First-principles data

Task: estimate the r2SCAN+U result for AuCo3O6 [No. 12].
Answer: mass per unit volume 6.32 g/cm^3 and signed distance to the hull of all other phases (positive above) 168 meV per atom

Q: What does r2SCAN+rVV10 give for LaPO4 [No. 88] (non-spin-polarized)?
A: The mass per unit volume is 5.28 g/cm^3 and the E_coh is 6.49 eV/atom.
Experimentally, LaPO4 (monazite, P21/c) has a density of 5.08 g/cm³ (calculated from cell).

Q: What does r2SCAN give for AuCu2Pd3Ni2 [No. 99]?
A: The mass per unit volume is 11.83 g/cm^3, the signed distance to the hull of all other phases (positive above) is 39 meV per atom, the E_coh is 4.15 eV/atom and the density of states at the Fermi energy is 0.52 per eV per atom.

Task: estimate the r2SCAN+U+rVV10 result for Co5TeO8 [No. 166].
Answer: mass per unit volume 5.86 g/cm^3

Task: estimate the r2SCAN result for V2Nb3Te4 [No. 8].
Answer: mass per unit volume 7.16 g/cm^3, signed distance to the hull of all other phases (positive above) 62 meV per atom, E_coh 4.65 eV/atom and density of states at the Fermi energy 0.46 per eV per atom

Task: estimate the r2SCAN+rVV10 result for MoGaSbSe5 [No. 5].
Answer: mass per unit volume 5.70 g/cm^3, signed distance to the hull of all other phases (positive above) 48 meV per atom and E_coh 3.71 eV/atom

Q: What does r2SCAN give for MoNbSr2O6 [No. 127]?
A: The mass per unit volume is 5.92 g/cm^3, the signed distance to the hull of all other phases (positive above) is 15 meV per atom, the E_coh is 6.17 eV/atom and the density of states at the Fermi energy is 0.12 per eV per atom.

Q: What does r2SCAN give for BeOsKH7 [No. 5]?
A: The mass per unit volume is 4.20 g/cm^3, the signed distance to the hull of all other phases (positive above) is -2 meV per atom and the E_coh is 3.10 eV/atom.

Q: What does r2SCAN+rVV10 give for CoRuWTe6 [P-1] (no spin)?
A: The mass per unit volume is 8.99 g/cm^3, the E_coh is 4.06 eV/atom and the density of states at the Fermi energy is 0.352 per eV per atom.

Q: What does r2SCAN give for Sn3Mn5Zr2 [No. 139]?
A: The mass per unit volume is 7.13 g/cm^3, the signed distance to the hull of all other phases (positive above) is 18 meV per atom, the E_coh is 3.99 eV/atom and the density of states at the Fermi energy is 0.49 per eV per atom.

Task: estimate the r2SCAN result for NiCrSi2 [No. 146].
Answer: mass per unit volume 5.96 g/cm^3, signed distance to the hull of all other phases (positive above) 75 meV per atom, E_coh 4.67 eV/atom and density of states at the Fermi energy 0.26 per eV per atom

Q: What does r2SCAN give for Al3ZnMn2 [No. 51]?
A: The mass per unit volume is 4.98 g/cm^3, the signed distance to the hull of all other phases (positive above) is 86 meV per atom, the E_coh is 3.28 eV/atom and the density of states at the Fermi energy is 0.42 per eV per atom.